Calculated properties

compound  symmetry  case  functional  remark  result
MgAu$_5$Ga  P4/mmm  (001) surface, Ga-terminated, with 2 Au beneath and, on the other side, terminated by 2 Au, with MgAu beneath  r2SCAN meta-GGA  -  mean surface energy 0.96 J/m²; mean tensile surface stress averaged over directions 1.5 N/m
La2MnRh3Ge4  P-4m2  Mn and Rh on each other's sites, charge: 0  r2SCAN meta-GGA  -  energy to exchange two nearby atoms 0.19 eV
Y$_3$AlO$_6$  Cmc2$_1$  zirconium substitutional on yttrium (ZrY), Wyckoff position 4a (0, 0.1, 0)  HSE06 hybrid DFT  further charges may be stable  transition level above valence band (+1/0) 5.32 eV; transition level below conduction band (+1/0) 0.75 eV; transition level above valence band (0/-2) 5.76 eV; transition level below conduction band (0/-2) 0.32 eV; transition level above valence band (-2/-3) 5.97 eV; transition level below conduction band (-2/-3) 0.10 eV
HoPdIn  P-62m  (11-20) surface, terminated by 2 In, with 3 Pd beneath and, on the other side, In-terminated, with 2 Ho beneath  r2SCAN meta-GGA  -  mean surface energy 1.32 J/m²; mean tensile surface stress averaged over directions 1.0 N/m
CuGa$_2$AsTe$_2$  I-4m2  (001) surface, terminated by half a layer of Cu, with Te beneath  r²SCAN+rVV10  -  calculated gap at face 0.41 eV
LaY$_2$Cu$_2$Al$_7$  R-3m  (10-11) surface, Cu-terminated, with 2 Al beneath and, on the other side, Y-terminated, with Al beneath  r2SCAN meta-GGA  -  mean surface energy 1.39 J/m²; mean tensile surface stress averaged over directions 1.3 N/m
SrHg$_2$O$_2$Cl$_2$  P2$_1$/c  nitrogen substitutional on oxygen (NO), Wyckoff position 4e at (0.33, 0.08, 1.0)  r²SCAN with HSE06 band edges  -  transition level above valence band (+3/+2) 0.30 eV; transition level below conduction band (+3/+2) 2.78 eV; transition level above valence band (0/-1) 1.79 eV; transition level below conduction band (0/-1) 1.29 eV
Sr$_2$MgBiSb  Cmc2$_1$  oxygen substitutional on antimony (OSb), under the most favorable growth conditions for the defect  r²SCAN+rVV10 with HSE06 band edges  -  formation energy with Fermi level at valence band top (charge +1) 2.15 eV; formation energy with Fermi level at valence band top (charge 0) 2.83 eV; formation energy with Fermi level at valence band top (charge -1) 3.94 eV
Sr2Zr3O8  C2/m  Zr on Sr's site  DD-RSH-CAM  further charges may be stable  transition level above valence band (+2/+1) 6.17 eV; transition level below conduction band (+2/+1) 1.02 eV
Ga2TeSe2  I41md  Te on Ga's site  DD-RSH-CAM  From another starting structure this defect rearranged the whole cell, so a lower form exists, its energies are upper limits, and its levels may be wrong  transition level above valence band (0/-1) 1.21 eV; transition level below conduction band (0/-1) 1.74 eV; transition level above valence band (-1/-3) 2.10 eV; transition level below conduction band (-1/-3) 0.85 eV
AgCu$_2$NbSe$_4$  P-42m  nitrogen substitutional on selenium (NSe)  DD-RSH-CAM  -  transition level above valence band (0/-1) 1.07 eV; transition level below conduction band (0/-1) 1.40 eV
Ge$_4$SeS$_3$  Pm  (001) surface, S-terminated, with Ge, Ge and Se beneath, from the bulk band edges  r²SCAN+rVV10  -  ionization energy 5.2 eV
rutile TiO2  P42/mnm  interstitial Si  HSE06 hybrid DFT  -  transition level above valence band (+4/+3) 3.34 eV; transition level below conduction band (+4/+3) 0.06 eV
La$_3$Ir$_{0.5}$Ta$_{0.5}$O$_7$  Cmcm  random solid solution  r2SCAN meta-GGA  -  mean sizes of spin moments in atomic spheres (Ir) 0.80 μB
Ga$_2$TeS$_2$  I4$_1$md  tellurium-on-gallium antisite defect (TeGa), under the most favorable growth conditions for the defect  r²SCAN+rVV10 with HSE06 band edges  further charges may be stable  formation energy with Fermi level in mid gap 1.99 eV
Bi$_2$O$_{2.833}$S$_{0.167}$  P2$_1$/c  random solid solution  r2SCAN meta-GGA  -  volume 18 Å³/atom